First-principles data

1. AgGeTaO5 in #15: DFT (r2SCAN) electric field gradient (EFG) V_zz at silver nuclei 8.48 ×10²¹ V/m², EFG asymmetry (Ag) 0.30, electric field gradient (EFG) V_zz at germanium nuclei -1.79 ×10²¹ V/m², EFG asymmetry (Ge) 0.23, absolute value of the nuclear quadrupole coupling constant of germanium 8.47 MHz, maximum germanium nuclear quadrupole resonance (NQR) frequency 1.41 MHz
2. LaTaN2 in #166: DFT (r2SCAN) electric field gradient (EFG) V_zz at lanthanum nuclei -25.4 ×10²¹ V/m², EFG asymmetry (La) 0.00, absolute value of the nuclear quadrupole coupling constant of lanthanum 126 MHz, maximum lanthanum nuclear quadrupole resonance (NQR) frequency 27.1 MHz, electric field gradient (EFG) V_zz at tantalum nuclei 0.25 ×10²¹ V/m², EFG asymmetry (Ta) 0.00
3. ordered K1.5Na0.5WO4 in #15: DFT (r2SCAN) electric field gradient (EFG) V_zz at sodium nuclei -0.69 ×10²¹ V/m², EFG asymmetry (Na) 0.33, absolute value of the nuclear quadrupole coupling constant of sodium 1.73 MHz, maximum sodium nuclear quadrupole resonance (NQR) frequency 0.880 MHz, electric field gradient (EFG) V_zz at tungsten nuclei -13.0 ×10²¹ V/m², EFG asymmetry (W) 0.99
4. CdMn3Br8 in #166: r²SCAN+U+rVV10 electric field gradient (EFG) V_zz at cadmium nuclei 0.97 ×10²¹ V/m², EFG asymmetry (Cd) 0.00, electric field gradient (EFG) V_zz at manganese nuclei 0.39 ×10²¹ V/m², EFG asymmetry (Mn) 0.87, absolute value of the nuclear quadrupole coupling constant of manganese 3.09 MHz, maximum manganese nuclear quadrupole resonance (NQR) frequency 0.834 MHz
5. LaSc5Ag4 in #123: DFT (r2SCAN) electric field gradient (EFG) V_zz at lanthanum nuclei -15.1 ×10²¹ V/m², EFG asymmetry (La) 0.00, absolute value of the nuclear quadrupole coupling constant of lanthanum 75.3 MHz, maximum lanthanum nuclear quadrupole resonance (NQR) frequency 16.1 MHz
6. Zr2Co3Si5 in #72: DFT (r2SCAN) electric field gradient (EFG) V_zz at zirconium nuclei -3.15 ×10²¹ V/m², EFG asymmetry (Zr) 0.61, absolute value of the nuclear quadrupole coupling constant of zirconium 13.4 MHz, maximum zirconium nuclear quadrupole resonance (NQR) frequency 3.78 MHz
7. Cu2OF2 in #72: r²SCAN+U electric field gradient (EFG) V_zz at copper nuclei -23.1 ×10²¹ V/m², EFG asymmetry (Cu) 0.42, absolute value of the nuclear quadrupole coupling constant of copper 123 MHz, maximum copper nuclear quadrupole resonance (NQR) frequency 63.1 MHz, electric field gradient (EFG) V_zz at oxygen nuclei 3.78 ×10²¹ V/m², EFG asymmetry (O) 0.52
8. KCe2CuSe4 in #63: r²SCAN+rVV10 electric field gradient (EFG) V_zz at potassium nuclei 0.58 ×10²¹ V/m², EFG asymmetry (K) 0.15, absolute value of the nuclear quadrupole coupling constant of potassium 0.852 MHz, maximum potassium nuclear quadrupole resonance (NQR) frequency 0.428 MHz, electric field gradient (EFG) V_zz at copper nuclei 1.81 ×10²¹ V/m², EFG asymmetry (Cu) 0.98
9. Ba2GeAs2 in #14: r²SCAN+rVV10 electric field gradient (EFG) V_zz at germanium nuclei 9.36 ×10²¹ V/m², EFG asymmetry (Ge) 0.57, absolute value of the nuclear quadrupole coupling constant of germanium 44.4 MHz, maximum germanium nuclear quadrupole resonance (NQR) frequency 7.20 MHz
10. Fe6GaGe in P4/mmm: DFT (r2SCAN) electric field gradient (EFG) V_zz at gallium nuclei -1.41 ×10²¹ V/m², EFG asymmetry (Ga) 0.00, absolute value of the nuclear quadrupole coupling constant of gallium 5.84 MHz, maximum gallium nuclear quadrupole resonance (NQR) frequency 2.92 MHz, electric field gradient (EFG) V_zz at germanium nuclei -1.11 ×10²¹ V/m², EFG asymmetry (Ge) 0.00
11. Ag2AuAsSe4 in I-4: r²SCAN+rVV10 electric field gradient (EFG) V_zz at arsenic nuclei 0.71 ×10²¹ V/m², EFG asymmetry (As) 0.00, absolute value of the nuclear quadrupole coupling constant of arsenic 5.33 MHz, maximum arsenic nuclear quadrupole resonance (NQR) frequency 2.67 MHz, electric field gradient (EFG) V_zz at selenium nuclei 42.2 ×10²¹ V/m², EFG asymmetry (Se) 0.21
12. Cr2NiRh2 in #12: DFT (r2SCAN) electric field gradient (EFG) V_zz at chromium nuclei -0.46 ×10²¹ V/m², EFG asymmetry (Cr) 0.40, absolute value of the nuclear quadrupole coupling constant of chromium 1.68 MHz, maximum chromium nuclear quadrupole resonance (NQR) frequency 0.864 MHz, electric field gradient (EFG) V_zz at nickel nuclei 1.79 ×10²¹ V/m², EFG asymmetry (Ni) 0.41
13. CsAuSiS3 in #12: r²SCAN+rVV10 electric field gradient (EFG) V_zz at cesium nuclei 8.69 ×10²¹ V/m², EFG asymmetry (Cs) 0.13, absolute value of the nuclear quadrupole coupling constant of cesium 0.721 MHz, maximum cesium nuclear quadrupole resonance (NQR) frequency 0.154 MHz, electric field gradient (EFG) V_zz at silicon nuclei -2.85 ×10²¹ V/m², EFG asymmetry (Si) 0.88
14. RbAgMgS2 in #67: r²SCAN+rVV10 electric field gradient (EFG) V_zz at magnesium nuclei 1.07 ×10²¹ V/m², EFG asymmetry (Mg) 0.08, absolute value of the nuclear quadrupole coupling constant of magnesium 5.16 MHz, maximum magnesium nuclear quadrupole resonance (NQR) frequency 1.55 MHz, electric field gradient (EFG) V_zz at sulfur nuclei 5.01 ×10²¹ V/m², EFG asymmetry (S) 0.36
15. Sr5Si2P6 in #55: r²SCAN+rVV10 electric field gradient (EFG) V_zz at silicon nuclei -2.15 ×10²¹ V/m², EFG asymmetry (Si) 0.68
16. LaCrSnO6 in #163: r²SCAN+U electric field gradient (EFG) V_zz at lanthanum nuclei -2.35 ×10²¹ V/m², EFG asymmetry (La) 0.00, absolute value of the nuclear quadrupole coupling constant of lanthanum 11.7 MHz, maximum lanthanum nuclear quadrupole resonance (NQR) frequency 2.51 MHz, electric field gradient (EFG) V_zz at chromium nuclei -10.5 ×10²¹ V/m², EFG asymmetry (Cr) 0.00
17. Ba10(PO4)6S in P-3: DFT (r2SCAN) electric field gradient (EFG) V_zz at phosphorus nuclei 0.51 ×10²¹ V/m², EFG asymmetry (P) 0.37, electric field gradient (EFG) V_zz at sulfur nuclei 4.10 ×10²¹ V/m², EFG asymmetry (S) 0.00, absolute value of the nuclear quadrupole coupling constant of sulfur 6.89 MHz, maximum sulfur nuclear quadrupole resonance (NQR) frequency 3.44 MHz
18. Fr3KH4 in #65: r²SCAN+rVV10 electric field gradient (EFG) V_zz at potassium nuclei 0.69 ×10²¹ V/m², EFG asymmetry (K) 0.50, absolute value of the nuclear quadrupole coupling constant of potassium 1.00 MHz, maximum potassium nuclear quadrupole resonance (NQR) frequency 0.522 MHz
19. BaFeAl4 in #51: DFT (r2SCAN) electric field gradient (EFG) V_zz at barium nuclei -6.35 ×10²¹ V/m², EFG asymmetry (Ba) 0.17, absolute value of the nuclear quadrupole coupling constant of barium 36.3 MHz, maximum barium nuclear quadrupole resonance (NQR) frequency 18.2 MHz, electric field gradient (EFG) V_zz at iron nuclei 4.24 ×10²¹ V/m², EFG asymmetry (Fe) 0.66
20. Cu2Ag5Au5 in #12: DFT (r2SCAN) electric field gradient (EFG) V_zz at copper nuclei -0.41 ×10²¹ V/m², EFG asymmetry (Cu) 0.26, absolute value of the nuclear quadrupole coupling constant of copper 2.21 MHz, maximum copper nuclear quadrupole resonance (NQR) frequency 1.12 MHz
21. CsTlRhF6 in P312: DFT (r2SCAN) electric field gradient (EFG) V_zz at cesium nuclei -2.56 ×10²¹ V/m², EFG asymmetry (Cs) 0.00, absolute value of the nuclear quadrupole coupling constant of cesium 0.212 MHz, maximum cesium nuclear quadrupole resonance (NQR) frequency 0.045 MHz, electric field gradient (EFG) V_zz at thallium nuclei 13.8 ×10²¹ V/m², EFG asymmetry (Tl) 0.00
22. perovskite-type LuRh3B: DFT (r2SCAN) electric field gradient (EFG) V_zz at lutetium nuclei 0.00 ×10²¹ V/m², electric field gradient (EFG) V_zz at rhodium nuclei -3.29 ×10²¹ V/m², EFG asymmetry (Rh) 0.00, electric field gradient (EFG) V_zz at boron nuclei 0.00 ×10²¹ V/m²
23. Pd3Pt4Cu2 in C2/m: DFT (r2SCAN) electric field gradient (EFG) V_zz at copper nuclei -0.43 ×10²¹ V/m², EFG asymmetry (Cu) 0.96, absolute value of the nuclear quadrupole coupling constant of copper 2.28 MHz, maximum copper nuclear quadrupole resonance (NQR) frequency 1.30 MHz
24. CsH3 in Cmcm: DFT (r2SCAN) electric field gradient (EFG) V_zz at cesium nuclei -3.97 ×10²¹ V/m², EFG asymmetry (Cs) 0.94, absolute value of the nuclear quadrupole coupling constant of cesium 0.329 MHz, maximum cesium nuclear quadrupole resonance (NQR) frequency 0.064 MHz